monoclinic Ga2O3, Li–Sn defect pair (LiGa–SnGa), q = -1, 6-fold coordinated Ga site, host Ga–O bond lengths 1.94–2.07 Å / DFT-r2SCAN (remark: such values missed their lab check, which had only other elements) / initial-state Ga 2p core-level shift ΔE_B with respect to the perfect crystal for the atom at 2.8 Å from the defect centre -0.44 eV / initial-state Ga 2p core-level shift ΔE_B with respect to the perfect crystal for the atom at 4.0 Å from the defect centre -0.63 eV / initial-state Ga 2p core-level shift ΔE_B with respect to the perfect crystal for the atom at 4.4 Å from the defect centre -0.73 eV / initial-state Ga 2p core-level shift ΔE_B with respect to the perfect crystal for the atom at 4.7 Å from the defect centre -0.05 eV